PBEsol predicts that orthorhombic Ti₄Ni₂Si₃Ge (Amm2) has a calculated VBM–CBM gap of 0.0 eV.

rev-vdW-DF2 predicts that monoclinic CuPbS₃ (P2₁/m) (on the lattice of CuGeS3) has a calculated VBM–CBM gap of 0.0 eV.

HSE06+D3 predicts that Bi2Sb4SeTe8 (P3m1) (+2.25% shear strain between [1-100] and [11-20]) has a calculated VBM–CBM gap of 0.4 eV.

HSE06 gives monoclinic LiCu₂TaSeS₃ (C2) a calculated VBM–CBM gap of 2.8 eV.